Simulation summary

We ran GGA-PBEsol on Rb2MnHgCl6 (space group R-3) (remark: not the ground state) and found that its largest spin moment on one atom is 4.317 μB.
When the yttrium scandium aluminum nitride Y6ScAlN8 (space group P2/m) is calculated with SOGGA, the theoretical gap between filled and empty levels is 0.084 eV.
When the (100) face of iron silicide Fe7Si (space group I4/mmm) (9.8-Å-thick slab) is calculated with HISS (remark: doubtful: the cells may be in different spin or electronic states, so their differences needn't come from the stated change), the density of states within about 0.2 eV of the Fermi level is 0.215 states/eV per atom, the spin polarisation near the Fermi level is 2.18 % and the largest spin moment on one atom is 3.190 μB.
When a neutral Tl vacancy defect in silver thallium iodide AgTlI2 (space group I4/mcm) (32-site supercell, all Δμ = 0 relative to the elemental phases) is calculated with vdW-DF-C09 (remark: doubtful: it includes the strain energy of another functional's geometry), the formation energy is 1.97 eV.
We ran GGA-PBEsol on the (100) face of magnesium cadmium zinc oxide MgCdZn4O6 (space group C2/m) (6.5-Å-thick slab) and found that its surface energy is 0.94 J/m².
When Nb on the Ti site in Heusler TiCo2Al (space group Fm-3m) (1/8 substitution) is calculated with GGA-PBEsol, the density of states within about 0.4 eV of the Fermi level is 0.583 states/eV per atom, the spin polarisation near the Fermi level is 38.60 %, the net spin moment of the cell is 8.809 μB and the largest spin moment on one atom is 0.645 μB.
When a neutral C vacancy defect (site 3 of 6) in C3 Hf3 N1 Zr1 (space group Cm) (48 atoms per supercell) is calculated with HSE06 hybrid DFT, the density of states within about 0.4 eV of the Fermi level is 0.153 states/eV per atom.
We ran HSE06 hybrid DFT on a neutral N vacancy (site 8 of 8) in In3GaAl4N8 (space group Cm) (32-atom cell) and found that its theoretical widest gap near the Fermi level is 2.344 eV, its net spin moment of the cell is 1 μB and its largest spin moment on one atom is 0.033 μB.